Calculated properties

At the r2SCAN level, a (11-20) slab of trigonal CoAg3Cu2 intermetallic in P3m1 (8.2 Å thick layer) shows a magnetization M of 0.31 μB per atom.